First-principles data

Q: What does r²SCAN give for Rb4CdV5O15Cl in P4?
A: The me* in the ab plane is 11 m_e.